Sn<sub>4</sub>AsSe<sub>3</sub> (I4/mmm) by r2SCAN+rVV10 => mean imaginary part of the interband dielectric function from 800 to 2500 nm 24
Mg-Hf-Au compound MgHf<sub>2</sub>Au<sub>6</sub> (C2/m) by r2SCAN => mean imaginary part of the interband dielectric function from 800 to 2500 nm 26
Sc2MgAl (P4/mmm) by r2SCAN => mean imaginary part of the interband dielectric function from 800 to 2500 nm 28
Mg-Ni-Sn compound MgNi<sub>3</sub>Sn<sub>3</sub> (R-3) by r2SCAN => mean imaginary part of the interband dielectric function from 800 to 2500 nm 16